Computed values

According to HSE06, Ra1 Se2 Sr1 (R3̄m) has a softest optical mode frequency at q = 0 (negative if unstable) of 70.13 1/cm. At the r²SCAN level, Au2 Cr1 O2 (P3̄m1) ((0001)-plane biaxial strain: +1%) shows a near-E_F spin polarization of 85.00 %, a maximum site-projected spin moment of 2.436 μ_B, an E(ε) − E(0) of 2.306 meV per atom and a mean in-plane normal stress in the tension-positive convention of 2.795 GPa. At the r2SCAN-L level, ordered Sr₀.₅Ca₀.₅O₂ (C2) ((001)-plane biaxial strain: +1.5%) shows an E(ε) − E(0) of 2.209 meV per atom and a mean in-plane normal stress in the tension-positive convention of 2.107 GPa. According to r²SCAN, Na₂SnO₃ (sodium stannate) (C2/c) has a ρ of 4.034 g cm⁻³, an average nearest-neighbor distance of 2.079 Å, a unit-cell edge length a of 10.04 Å, a b lattice parameter of 6.811 Å, a unit-cell edge length c of 5.749 Å and a conventional unit cell angle β of 117.0 degrees. According to r2SCAN+SOC, Br5 In3 Na2 (C2/m) has a calculated bandgap energy of 2.13 eV. At the rev-vdW-DF2 level, Au4 Cu1 Si1 (Cmmm) (keeping the Au₄CuGa lattice) shows a DOS near E_F (about ±0.2 eV) of 0.320 states/eV per atom. At the r²SCAN level, As2 In3 P2 Sb1 (Amm2) shows a V/N of 28.4 Å^3/atom. At the r²SCAN level, EuMn2Bi2 (P-3m1) (remark: not the ground state) shows a bulk modulus B_0 of 39 GPa.